- La2Au4AgPb (R-3m): GGA-PBE mass density 11.99 g/cm³, mean nearest-neighbour (NN) spacing 3.065 angstrom, a 5.125 angstrom, c 25.21 angstrom, ⟨d_NN⟩ (Pb site, 2-fold coordination) 3.186 angstrom
- MgTl2C2 (No. 164): GGA-PBE mass density 8.668 g/cm³, mean nearest-neighbour (NN) spacing 2.390 angstrom, a 3.711 angstrom, ⟨d_NN⟩ (Tl site, 4-fold coordination) 2.555 angstrom
- SnZrO3 (No. 221): GGA-PBEsol mass density 6.090 g/cm³, mean nearest-neighbour (NN) spacing 2.235 angstrom, a 4.128 angstrom, ⟨d_NN⟩ (Sn site, 12-fold coordination) 2.919 angstrom
- Al2InGa3N3Sb3 (No. 157): r²SCAN mass density 5.449 g/cm³, mean nearest-neighbour (NN) spacing 2.181 angstrom, a 6.379 angstrom, c 6.792 angstrom, ⟨d_NN⟩ (Sb site, 4-fold coordination) 2.736 angstrom
- MoTiSe2Te2 (No. 156): r2SCAN+D3(BJ) mass density 6.491 g/cm³, mean nearest-neighbour (NN) spacing 2.612 angstrom, a 3.508 angstrom, c 13.37 angstrom, ⟨d_NN⟩ (Ti site, 6-fold coordination) 2.651 angstrom
- CrZr4NbN6 (No. 164): GGA-PBEsol mass density 7.530 g/cm³, mean nearest-neighbour (NN) spacing 2.201 angstrom, a 3.164 angstrom, c 15.11 angstrom, ⟨d_NN⟩ (Zr site, 6-fold coordination) 2.252 angstrom
- MoCo2 (Fd-3m), +1.5% uniaxial strain along [001]: GGA-PBEsol mass density 10.06 g/cm³, mean nearest-neighbour (NN) spacing 2.438 angstrom, minimum distance from Mo to its nearest neighbors 2.707 angstrom, first-shell Mo bond distance (max.) 2.840 angstrom, average strain perpendicular to the loading direction -0.436 %
- ZrHfCN (No. 8): r²SCAN mass density 10.01 g/cm³, mean nearest-neighbour (NN) spacing 2.289 angstrom, a 10.82 angstrom, unit-cell parameter b 3.261 angstrom, c 5.650 angstrom, β (conventional cell) 100.0 deg